- titanium substituting for Sc at the Σ11 (113)[1-10] symmetric tilt grain boundary in L1₂ Al3Sc, with 0.9 solute atoms per square nanometre: r2SCAN + Landauer transport (remark: this method missed its lab check on pure metals' clean boundaries; may not be converged) excess specific resistance relative to the clean boundary -0.020 fΩ m², specific resistance 1.72 fΩ m², average reflection probability R 49.5 %, areal Landauer conductance 0.2887 ×10¹⁵ S/m²
- W at the Σ7 (321) symmetric tilt boundary with a [-111] tilt axis in fcc copper, taking the place of copper atoms, 1.05 solute atoms per square nanometre: PBEsol + Landauer transport (remark: the same calculation in r2SCAN missed its lab check on pure metals' clean boundaries; may not be converged) excess specific resistance relative to the clean boundary 0.247 fΩ m², specific resistance 0.403 fΩ m², average reflection probability R 31.6 %, areal Landauer conductance 0.7843 ×10¹⁵ S/m²